[rev-vdW-DF2] clean monoclinic ZrO2(001), ordered monolayer of the alcohol C8H18O (R-OH → RO* + H*, R = octyl, H* on a surface anion), 2.48 molecules per square nanometre, with 2 in the computational cell (remark: this kind of calculation missed its lab check): monolayer thickness (from the uncoated surface's top atom to the molecules', not counting H) = 5.5 Å
[HSE06 ΔSCF on r2SCAN+rVV10 geometries] hydroxylated MgO(111), with 13.1 bridging OH per nm², surface Mg atom (bonded to 5 O; 1.1 Å below the adsorbate-free surface's top heavy atom) beside intact adsorbed SiH2Cl2, coverage 1.09 per nm² (remark: its lab check passed, but had no case like this; at best metastable, as a reacted form is lower; a bond of the surface opens): core-level Mg 2p3/2 binding-energy shift (relative to the substrate's own line) = 0.39 eV
[optB88-vdW//rev-vdW-DF2] the reaction Al(CH3)2Cl* → Al(CH3)2* + Cl* on Al/Ni-terminated NiAl(110) precovered with 3.0 (EtCp) per nm², 1.64 nm² cell (remark: the same calculation in rev-vdW-DF2 missed its lab check on clean surfaces' barriers; getting through the layer probably has a higher barrier): energy of the transition state relative to the gas-phase reactant = 0.17 eV
[RPBE on r2SCAN geometries] IrAl (Pm-3m), K diffusing by the vacancy mechanism, replacing aluminum, with an aluminum-site vacancy as its partner (remark: not checked against measurements; may not be converged with the cell's size): solute-vacancy binding energy (positive if they attract) = -0.28 eV